Gold-197 Mössbauer spectra of tetragonal LaPd₂Au₄ in I4/mmm, #139 was studied in r2SCAN, where its quadrupole splitting (QS) at the Au site equals 2.63 mm/s, its V_zz at the Au nucleus equals 21.8 ×10²¹ V/m² and its gold electric field gradient (EFG) asymmetry parameter equals 0.94.
Holes in CdO in P63mc was studied in HSE06 with spin–orbit coupling, where its max. power factor/τ (T = 300 K) equals 12 ×10¹⁰ W/(m K² s) and its max. power factor/τ (T = 900 K) equals 52 ×10¹⁰ W/(m K² s).
Within r2SCAN with HSE06 band edges, a Ge vacancy (V_Ge) in eulytine-type bismuth germanate (defect formation energy minimized over growth conditions) is found to have a formation energy ΔE_f with the Fermi level at the center of the bandgap of 2.82 eV.
An O atom occupying a N lattice site (O_N) in orthorhombic Mg₂InSbN₄ in Pmn2₁, #31 (2a site at x = 0, y = 0.68, z = 0.63, in equilibrium with the competing phases the host would decompose into) was studied in r2SCAN with HSE06 band edges, where its formation energy ΔE_f with the Fermi level at the center of the bandgap equals 0.74 eV.
MoMnIr6 in P4/mmm was studied in r2SCAN with spin–orbit coupling, where its magnetocrystalline anisotropy constant equals 0.27 MJ/m³ and its magnetic anisotropy energy (MAE) equals 0.19 meV per magnetic atom.
Within r2SCAN, tau-Ni₂₁B₆Sb₂ is found to have a lowest-energy plasmon of 18.08 eV.
tetragonal Ti₂CrRh in P4/mmm, #123 was studied in r2SCAN with spin–orbit coupling, where its Cr orbital magnetic moment (spin quantization axis along c) equals -0.002 μB and its Cr orbital moment for magnetization along the a axis equals -0.005 μB.
Within r2SCAN with spin–orbit coupling, tetragonal Fe₄Rh in I4/mmm, #139 is found to have a magnetocrystalline anisotropy constant of -0.054 MJ/m³ and a magnetic anisotropy energy (MAE) of -0.0052 meV per magnetic atom.
Within HSE06, the Zr–vacancy complex (Zr_Ga–V_O) in β-gallium oxide in C2/m, #12 is found to have a charge-state transition level (+/0) referenced to the VBM of 4.09 eV and a charge-state transition level (+/0) under the CBM of 0.11 eV.
tetragonal ScIr₄B₄ in P4₂/nmc, #137 was studied in r2SCAN, where its V_zz at the Ir nucleus equals -9.69 ×10²¹ V/m² and its iridium electric field gradient (EFG) asymmetry parameter equals 0.97.
Within r2SCAN+rVV10, antimony-121 Mössbauer spectra of tetragonal BaLa₂Sb₂ in P4/mbm, #127 is found to have an antimony electric field gradient (EFG) asymmetry parameter of 0.27.
orthorhombic titanium in Cmcm, #63 was studied in r2SCAN, where its ⟨V_Bader⟩(Ti) equals 17.3 Å³.
Within r2SCAN, Hf2FeAu in P4/mmm is found to have a mean spins by Hirshfeld partitioning (Fe) of 1.71 μB.
monolayer BiOBr on NbS2 was studied in r2SCAN+rVV10 with HSE06 band edges (remark: this method failed a lab check: a barrier's change between two contacts, against spectra), where its electron barrier height equals 1.236 eV.
Within r2SCAN, LiGd4AuO8 in Cmmm is found to have a magnitude of the Au quadrupole coupling constant of 360 MHz and a highest Au NQR frequency of 180 MHz.
SiO₂(110) [I4̄2d] on a tetragonal CuInS₂(101) substrate was studied in r2SCAN+rVV10, where its work of separation (WoS) equals 0.61 J m-2 and its interface dipole Δ equals -0.03 eV.